DFT results

PBEsol on r2SCAN+rVV10 geometries gives a shorted capacitor of polar (Pca21) Hf0.5Zr0.5O2 (001) between Mo(110) electrodes (8 cation planes thick, ordered alloy, bcc Mo strained to fit the film, abrupt single-domain model, polarization counted from cubic fluorite, with W in place of the metal of the electrode's first plane at its top interface, at the bottom electrode) (remark: the same calculation in r2SCAN+rVV10 missed its lab check; includes any change in the interface's bonding) a Φn(P away from electrode) − Φn(P toward electrode) of -0.04 eV. r2SCAN+rVV10 gives the reaction O-H* + SiH3(NiPr2) → O-SiH3* + HNiPr2 (first ligand exchange) on Si(111), with one OH on each top Si atom (1.15 nm² supercell) a ZPE(TS) − ZPE(adsorbed reactants) of 0.06 eV, a ΔE_ZPE of the TS, referenced to infinitely separated reactants of 0.09 eV, a zero-point vibrational energy (ZPVE) correction to the adsorption energy prior to reaction of 0.03 eV and a ZPE contribution to ΔE_rxn (separated products relative to separated reactants) of 0.04 eV. rev-vdW-DF2 gives SiH3 adsorbed on Si-terminated IrSi(011) (axes b < a < c) precovered with 2.5 CH2CHCH2 per nm² (surface cell area 1.57 nm²) a Bader charge on the adsorbate (net) of 0.51 e, a work function change upon adsorption, ΔΦ of -0.01 eV and an upper end of the adsorbate's harmonic vibrational spectrum of 2106 1/cm. r2SCAN+rVV10 with HSE06 band edges gives a substitutional Ca impurity at the Ga site in gallium antimonide (dopant-favourable growth limit, (Δμ_Ca, Δμ_Ga) = (-2.2, -0.42) eV with respect to the elements) (remark: an unsure finite-size correction; not checked against measurements) a formation energy in the -1 charge state with the Fermi level at the valence band maximum of 2.38 eV and a formation energy ΔEf with the Fermi level at the center of the bandgap of 1.94 eV. optB88-vdW//rev-vdW-DF2 gives AlH(CH3)Cl adsorbed on Al/Ru-terminated RuAl(110) (remark: the same calculation in rev-vdW-DF2 missed its lab check on binding energies) a harmonic-oscillator adsorption free energy at 10 Pa, 200 °C of -1.52 eV, a harmonic-oscillator adsorption free energy at 10 Pa, 300 °C of -1.26 eV and a harmonic-oscillator adsorption free energy at 10 Pa, 400 °C of -1.00 eV. RPBE + harmonic transition-state theory on rescaled rev-vdW-DF2 geometries and vibrations gives N in-diffusion at hexagonal MoSi2(10-11) with Si termination (weakest-bound of 7 N adatoms per supercell (9.8 atoms/nm²), from its preferred subsurface site in the top 2.15 Å to its preferred site 2.15 to 4.3 Å below the surface, others still adsorbed) (remark: not checked against measurements; the layer reconstructs the surface, and other reconstructions may be lower; a whole plane shifted sideways, so it may depend on the slab's size) a log₁₀ rate constant (s⁻¹) at 200 °C of -14.6, a log₁₀ rate constant (s⁻¹) at 300 °C of -9.8 and a log₁₀ rate constant (s⁻¹) at 400 °C of -6.4. HSE06 ΔSCF on r2SCAN+rVV10 geometries predicts that an F atom (bonded to 2 Zr of the surface) of the adsorbed product of the step WF5* → WF4* + F* (earlier: WF6 dissociates at its bond to F) on pristine monoclinic ZrO2(-111) (areal coverage of 0.75 per square nanometer) (remark: its lab check passed, but had no case like this; the product may have lower forms) has a F 1s binding energy (referenced to the vacuum level of the adsorbate-free surface, calibrated to one measured line) of 690.04 eV. LAK on r2SCAN geometries predicts that anatase TiO2 (I41/amd) with Sb on 1.56% of the Ti sites (4.6×10²⁰ cm⁻³) (periodic array of neutral dopants, at the undoped r2SCAN lattice, no spin-orbit coupling) (remark: not checked against measurements) has a number of conduction electrons per impurity atom of 1. PBEsol on r2SCAN geometries gives Pd diffusing by the vacancy mechanism in niobium nitride [P-6m2] (occupying the N lattice site, associated with a missing N atom) (remark: not checked against measurements; the host rearranges differently round the pair and the lone vacancy) a solute–vacancy binding energy (positive = attractive) of 0.70 eV. RPBE on r2SCAN geometries gives Ca diffusing by the vacancy mechanism in diniobium nitride [P-31m] (occupying the Nb lattice site, associated with a missing Nb atom) (remark: the same calculation in r2SCAN missed its lab check) a diffusion activation energy at constant vacancy concentration of 3.06 eV. r2SCAN ΔSCF predicts that a Ga atom (neighbours O at 1.78, 1.90 and 1.97 Å; H at 1.54 Å; nearest metal Ga at 2.94 Å; 1.54 Å from the defect) at an O vacancy with one H 4.3 Å away (charge +1; as H on metal; the missing O was bonded to 1 In and 2 Ga; the metals nearest to the vacant site are Ga at 1.9 Å, In at 2.0 Å, Ga at 2.3 Å, In at 2.9 Å and Ga at 3.5 Å) in indium gallium oxide (amorphous, 1 In per 2 Ga) (remark: not checked against measurements; a learned potential made the glass; without the cell's charged background, about 0.2 eV higher per unit of positive charge) has a Ga 2p XPS binding energy shift vs. the mean over Ga atoms in the defect-free film of -0.02 eV. r2SCAN gives polar orthorhombic (Pca21) HfO2 with Sc on 6.25% of the cation sites and P on 6.25% of the cation sites (stress-free, one quasi-random Hf28Sc2P2O64 cell) (remark: not checked against measurements) a mean optical dielectric constant of 4.57. LAK ΔSCF on r2SCAN geometries predicts that an O atom (neighbours Ga at 1.84 Å (which has 4 O), Zn at 1.93 Å (4 O), Zn at 2.03 Å (5 O), Zn at 2.04 Å (4 O); 3.05 Å from the defect) at interstitial H (charge -1; as H on metal; nearest metals Zn at 1.7 Å, Zn at 1.8 Å, Zn at 2.9 Å, Zn at 3.0 Å and Ga at 3.1 Å) in gallium zinc oxide (amorphous, 1 Ga per 5 Zn) (remark: not checked against measurements; a learned potential made the glass; usually not the lowest form at this charge; without the cell's charged background, about 0.2 eV higher per unit of positive charge) has an O 1s XPS binding energy shift vs. the mean over O atoms in the defect-free film of 0.14 eV. r2SCAN+rVV10 predicts that the band of the Hf-O stretch of OH bonded to two Hf (mixed with the bend of OH bonded to two Hf; the higher in wavenumber of 2 such; one mode per cell) at the reacting site before the step O-H* + O-Hf(OH)3* → (O)2Hf(OH)2* + H2O (earlier: HfCl4 binds at O-H and loses Cl as HCl, then H2O replaces the grafted group's Cl with OH, releasing HCl (three times)) on hydroxylated (-111) surface of monoclinic HfO2 with 2.3 terminal OH/nm² and 2.3 bridging OH/nm² (cell area 1.3 nm²) (remark: such values missed their lab check in r2SCAN+rVV10; less sure, as it couples to atoms that were held) has a band position (harmonic approximation) of 510 1/cm. r2SCAN gives a C–H defect pair (C(N)–H(i)) in c-boron nitride (charge 0, Cs symmetry, local vibrational mode: the highest of 2, mainly a stretch of C-H) a 1D anharmonic fundamental frequency along this mode of 3111 1/cm, an anharmonic first-overtone frequency of 6104 1/cm, an anharmonic v = 0 → 1 transition wavenumber on deuteration (H → D) of 2311 1/cm, an anharmonic H/D frequency ratio of 1.346 and a relative anharmonic shift from the harmonic wavenumber of -3.7 %. optB88-vdW on rev-vdW-DF2 geometries predicts that an ordered monolayer of the carboxylic acid C8H8O2 (R-COOH → RCOO* + H*, R = benzyl, H* on a surface anion) on pristine GaN(10-10) (4.06 molecules/nm², 2 per cell) (remark: this kind of calculation missed its lab check; such changes were mostly too negative) has a vacuum level shift ΔE_vac on coating, excluding band bending of -0.79 eV. r2SCAN+rVV10 gives an F atom (in BF2; bonded to B, and to Al of the surface) of reacted BF3 (split into BF2 (on Al and N) and F (on Al)) on clean AlN(10-10) surface (areal coverage of 1.08 per square nanometer) (remark: other products may be lower) a r(F-B) of 1.44 angstrom, a fluorine–aluminum bond distance to the surface of 1.92 angstrom and a perpendicular height above the outermost heavy atom of the adsorbate-free substrate of 1.5 angstrom. DD-r2SCAN + one-dimensional multiphonon theory with HSE06 coupling predicts that a substitutional Sb impurity at the Al site in rhombohedral lanthanum aluminate [R-3c] (M_tot = 1 μ_B at q = +1, M_tot = 0 μ_B at q = 0) (remark: one charge is never the lowest (negative U); other routes probably dominate; such values missed their lab check badly, and real capture can be far faster) has a σn (direct multiphonon, 300 K, q = +1) of 2.3e-17 cm². RPBE predicts that a 3-atom antimony nucleus on the clean TiC(100) surface (without surface reaction) (remark: the same calculation in r2SCAN+rVV10 missed its lab check) has an energy of the heaped or upright form relative to the flat-lying form of 1.10 eV. HSE06-D3(BJ) gives the band of the bend of OH bonded to Si (the highest in wavenumber of 3 such; one mode per cell) on OH-terminated amorphous SiO2 (4.1 OH nm⁻²) (cell area 1.5 nm²) (remark: such values missed their lab check in r2SCAN+rVV10; one small patch, and a learned potential made the glass) a band position (harmonic approximation) of 1153 1/cm. r2SCAN + Landauer transport predicts that Ag at the Σ5 (310)[001] symmetric tilt grain boundary in bcc W (substituting for W, 6.3 solute atoms per nm²) (remark: this method missed its lab check on pure metals' clean boundaries; the solute changed the boundary's structure; may not be converged) has an excess specific resistance relative to the clean boundary of 0.92 fΩ m², a RA product of 2.06 fΩ m², a mean probability of electron backscattering at the interface of 64.2 % and a conductance per area from the Landauer formula of 0.3120 ×10¹⁵ S/m². ωB97M-V/C-PCM//B3LYP-D4 with no outer waters and a literature proton hydration energy predicts that the reaction [Bi(C6H4O2)(H2O)3]⁺(aq) ⇌ [Bi(C6H4O2)(OH)(H2O)2](aq) + H⁺(aq) (ligand, in any protonation state: catecholate) (remark: the same calculation in ωB97M-V/SMD missed its lab check) has a −log Ka at 25 °C of -2.8. HSE06 predicts that Zn_Hf defect near the interface between amorphous HfO2 and the amorphous In3GaZn2O8 beneath it (a-HfO2, 5.4 Å from interface 1, 6-fold O-coordinated site, EF = VBM of a-In3GaZn2O8, μ referenced to hcp Zn and hcp Hf) (remark: one site in one model; a hybrid's energy for a metal is a doubtful reference; not checked against measurements) has an E^f (q = 0) of 8.92 eV, an E^f (q = -1) of 10.58 eV and an E^f (q = -2) of 11.43 eV. HSE06-D3(BJ)//r2SCAN+rVV10 gives the reaction Ca* + F* + HI(g) → CaI* + HF(g) at a top Ca atom (originally bonded to 7 F) on CaF2(111) (1.52 nm² cell) (remark: not checked against measurements) a ΔE_uptake of the ligand of -0.46 eV.